When the reaction O-H* + HfCpCl3 → O-Hf(C5H5)Cl2* + HCl (HfCpCl3 = trichloro(cyclopentadienyl)hafnium) at a full inhibitor layer of acetylacetone (enol) (bound by Hacac + OH* → C5H7O2* + H2O; 3.3 per nm²) on amorphous HfO2 surface with an OH density of 6.7 nm⁻² (in-plane cell area 1.19 nm²) is calculated with r2SCAN+rVV10 (remark: not checked against measurements; a surface atom is drawn up, over an unknown barrier; an unconfirmed saddle; one patch of a glass that a learned potential made), the ΔETS (vs. separated reactants) is 1.66 eV and the shift of the transition-state energy by the inhibitor, inhibited less uninhibited surface, each at its best site is 2.87 eV.